At the r²SCAN level, the (110) surface plane of MgTm [Pm-3m] (5.4 Å thin film) shows a vacuum work function of 3.3 eV. At the HSEsol level, the (10-10) surface plane of Fe3Al2Ge [P6_3/mmc] (8.4 Å thin film) shows a vacuum work function of 4.4 eV.